DFT results

NaCa2SmS4 (Cmmm) by DFT-r2SCAN (remark: 4f levels left out) -> calculated bandgap 2.6 eV